| crystal | system | method | remark | result |
|---|---|---|---|---|
| alpha-quartz SiO2 | V(Si)-P(Si), defect charge -3, C1 point symmetry | RPBE at r2SCAN's lattice | further local modes may be missing | shortest P–O bond length at the defect 1.465 Å |
| clean a-InGaZnO4 slab | C atom (bonded to 3 H and N; one of 4 alike) of intact adsorbed SiMe2(NMe2)2, areal coverage of 0.86 per square nanometer | PBEsol ΔSCF on r2SCAN+rVV10 geometries | not checked against measurements; one small patch, and a learned potential made the glass | ΔE_b(C 1s) vs. C bound to 3 H and one N in gaseous (CH3)2Si[N(CH3)2]2 0.82 eV |
| H-terminated Si(100)-(2×1), one H per surface dimer atom | reaction Si-H* + MoCl5 → Si-MoCl4* + HCl, in-plane cell area 1.18 nm², pressure of the gas 10 Pa | transition-state theory on HSE06-D3(BJ)//r2SCAN+rVV10 | r2SCAN+rVV10 missed its lab check on sticking probabilities; with estimated vibrations | log10 of the net rate per site in s⁻¹ at 150 °C, ignoring competing reactions 3.3; log10 of the net rate per site in s⁻¹ at 250 °C, ignoring competing reactions 2.6; log10 of the net rate per site in s⁻¹ at 350 °C, ignoring competing reactions 2.2; log10 of the net rate per site in s⁻¹ at 450 °C, ignoring competing reactions 1.9 |
| NH3(a) → NH2(a) + H(a) on the Mo(110) surface with a preadsorbed fluorine density of 10.7 atoms/nm² | 1.12 nm² surface supercell | harmonic transition-state theory on RPBE//rev-vdW-DF2 | the layer has a lower arrangement that the search missed; the barrier may be too high, as the path starts above the reactants' lowest state | lg(k_fwd/s⁻¹) at 200 °C 4.1; lg(k_fwd/s⁻¹) at 300 °C 5.6; lg(k_fwd/s⁻¹) at 400 °C 6.6; log10 of the reverse rate constant in s⁻¹ at 300 °C, per site at unit coverages 2.2 |
| a-HfO2 (6.7 OH/nm²) | tetrakis(ethylmethylamido)hafnium adsorbed on a full inhibitor layer of butylphosphonic acid (bound by BuPO3H2 + OH* → PC4H10O3* + H2O; 3.3 per nm²), less one molecule per cell,, 1.19 nm² surface unit cell | transition-state theory on optB88-vdW//r2SCAN+rVV10 | not checked against measurements; one patch of a glass that a learned potential made; with estimated vibrations | Arrhenius E_a for molecular desorption at 250 °C 1.70 eV; 150 °C rate constant for desorption as the intact molecule, as log10(k/s⁻¹) 0.1; 250 °C rate constant for desorption as the intact molecule, as log10(k/s⁻¹) 4.0; 350 °C rate constant for desorption as the intact molecule, as log10(k/s⁻¹) 6.7 |
| Ru(0001), with a quarter layer of O in hcp hollows (2×2) | C atom (bonded to 3 H and C) of intact adsorbed EtSH, coverage 0.99 per nm² | r2SCAN ΔSCF on r2SCAN+rVV10 geometries | not checked against measurements | core-level C 1s binding-energy shift (relative to C bonded to 3 H and C in gaseous EtSH, after adding the adsorbate-free surface's work function) -0.95 eV; initial-state part of the C 1s shift (relative to C bonded to 3 H and C in gaseous EtSH, after adding the adsorbate-free surface's work function) 0.95 eV; final-state (screening) part of the C 1s shift (relative to C bonded to 3 H and C in gaseous EtSH, after adding the adsorbate-free surface's work function) -1.90 eV |
| gas-phase dissociative ionization e⁻ + Si(OMe)2(OiPr) → Si(OMe)2⁺ + OiPr + 2 e⁻ | - | ωB97M-V//ωB97X-D3(BJ) | not checked against measurements | thermodynamic energy threshold E_thr at 0 K 11.30 eV |